Computed values

[HSE] monoclinic HfO2 (space group P21/c), Ni on Hf's site, net spin 2 μB at charge +2 and 1 μB at charge +1 (remark: the same atoms are lower as another defect; such energies were too low in their lab check): vertical emission energy for radiative capture of an electron by the defect in charge state +2 = 4.40 eV